Simulation summary

KCr2O4 (Pmmn, orthorhombic) by r²SCAN+rVV10 -> density 3.77 g/cm³, energy above competing phases 41 meV/atom, cohesive energy 5.13 eV/atom, states at Fermi level 0.55 per eV per atom